r2SCAN gives Mo self-diffusion along the Σ3 (112)[1-10] symmetric tilt grain boundary in bcc Mo (remark: this method missed its lab check; may depend on the cell's width) a migration barrier of the Mo self-interstitial (along [1-10]) of 1.19 eV.

r2SCAN predicts that Mo self-diffusion along the coincidence interface of Mo(110) with Ta-terminated WC-type TaN(0001) (15:14 supercell match, relative rotation 0.4°, with the strain (1.4% and -0.7%) applied to TaN) (remark: this method missed its lab check; an idealized interface; metastable, as the host can rebuild around the defect) has a migration barrier of the Mo self-interstitial (along [-111]) of 0.85 eV and a migration barrier of the Mo self-interstitial (along [1-12]) of 0.42 eV.